First-principles data

## diamond cubic silicon, defect pair of substitutional germanium and interstitial nitrogen (Ge$_{Si}$–N$_{i}$), charge 0, spin 1/2, about Cs symmetry, nucleus: Si with 4 Si at 2.36 to 2.45 Å, 5.67 Å from the atom with the most spin
PBEsol on HSE06 geometries results
N↑ − N↓ in the atom's Voronoi cell: 0.051 electrons

## polar orthorhombic hafnium dioxide (Pca2$_{1}$), silicon replacing hafnium (Si$_{Hf}$), charge +1, spin 1/2, about C1 symmetry, nucleus: Hf with 7 O at 2.00 to 2.72 Å, 2.72 Å from the atom with the most spin
PBEsol on HSE06 geometries results
remark: the electron may be partly the host's own
N↑ − N↓ in the atom's Voronoi cell: -0.002 electrons

## α-quartz silicon dioxide, defect pair of aluminum replacing silicon and boron replacing silicon (Al$_{Si}$–B$_{Si}$), charge -1, spin 1/2, about C1 symmetry, nucleus: Si with 4 O at 1.59 to 1.63 Å, 3.24 Å from the atom with the most spin
HSE06 results
remark: HSE06, which gave the structure, may spread the hole too far
N↑ − N↓ in the atom's Voronoi cell: -0.001 electrons

## Si2N2O (Cmc21), B on Si's site next to a vacancy of N, charge -1, spin 1/2, about C1 symmetry, nucleus: Si with 1 O at 1.65 Å, 2 N at 1.74 to 1.77 Å and 1 Si at 2.48 Å, 3.43 Å from the atom with the most spin
HSE06 results
remark: this charge is never the stable one
N↑ − N↓ in the atom's Voronoi cell: 0.170 electrons
net s-electron spin within the atom's projector augmented-wave sphere: 0.050 electrons
spin-up minus spin-down p occupation in the atom's PAW sphere: 0.053 electrons
d contribution to the site's PAW-sphere spin magnetisation: 0.006 electrons

## zinc-blende Si$_{0.5}$Ge$_{0.5}$, defect pair of phosphorus replacing silicon and interstitial hydrogen (P$_{Si}$–H$_{i}$), an ordered alloy, charge +1, spin 1/2, about C3v symmetry, nucleus: P with 1 H at 1.50 Å and 3 Ge at 2.37 to 2.38 Å, part of the defect, 3.35 Å from the atom with the most spin
HSE06 results
remark: this charge is never the stable one
N↑ − N↓ in the atom's Voronoi cell: 0.201 electrons
net s-electron spin within the atom's projector augmented-wave sphere: 0.021 electrons
spin-up minus spin-down p occupation in the atom's PAW sphere: 0.128 electrons
d contribution to the site's PAW-sphere spin magnetisation: -0.001 electrons

## β-Si3N4 (P63/m), P on Si's site next to a vacancy of N, charge -1, spin 1/2, on the N site with 3 Si at a mean 1.74 Å, about C1 symmetry, nucleus: Si with 4 N at 1.72 to 1.74 Å, 5.4 Å from the atom with the most spin
HSE06 results
remark: this charge is never the stable one
N↑ − N↓ in the atom's Voronoi cell: 0.009 electrons
net s-electron spin within the atom's projector augmented-wave sphere: 0.003 electrons
spin-up minus spin-down p occupation in the atom's PAW sphere: 0.004 electrons
d contribution to the site's PAW-sphere spin magnetisation: 0.001 electrons

## 3C-silicon carbide, oxygen replacing carbon (O$_{C}$), 3C polytype, charge +1, spin 1/2, about Td symmetry, nucleus: Si with 4 C at 1.88 to 1.92 Å, 2.99 Å from the atom with the most spin, mean of 12 alike
PBEsol on HSE06 geometries results
remark: the cell is far too small for this state
N↑ − N↓ in the atom's Voronoi cell: 0.009 electrons